Simulation summary

zinc-blende GaN in F-43m, Br substituting for N, 1 in 16 | LDA (remark: doubtful: the moment doesn't fit the electron count, so bands are partly filled on this k-mesh) | net spin magnetic moment per cell: 0.510 μB | maximum site-projected spin moment: 0.048 μB
ordered CdS0.2Se0.8 in I-4, No. 82 | PET-OMAD-S (machine-learned potential) | V/N: 27 Å^3/atom
Ta2N in P-31m, Ga substituting for Ta, 16.7% Ga | mBEEF | N(E) within ~0.4 eV of E_F: 0.337 states/eV per atom
gold silicide Au4Si in C2221, No. 20, tin-for-silicon substitution, 1 in 6 | vdW-DF-C09 (remark: doubtful: it includes the strain energy of another functional's geometry) | substitution energy E_sub: 0.7 eV
La6CSb2 in Fm-3m, (111) surface, 11.5 Å film | HSE06 | N(E) within ~0.2 eV of E_F: 0.915 states/eV per atom
La2PtPdP2 in P-6m2 | r2SCAN | cell length a: 4.248 Å | length of lattice vector c: 8.128 Å
BiSb2GaTe6 in P1, sheet, 1 layer | rVV10 | energy of cleavage: 0.4 J/m^2
intermetallic HfRhCuAl in F-43m, No. 216, (110) face, 4.4 Å film | optPBE-vdW (remark: doubtful: it includes the strain energy of another functional's geometry) | surface energy: 1.7 J/m^2